First-principles data

Σ99 (771)[1-10] symmetric tilt grain boundary in fcc Ir; r²SCAN + Landauer transport (remark: this method missed its lab check); Sharvin-corrected specific resistance: 0.422 fΩ m²; mean reflection coefficient for electrons: 45.8 %; G/A (Landauer): 1.086 ×10¹⁵ S/m²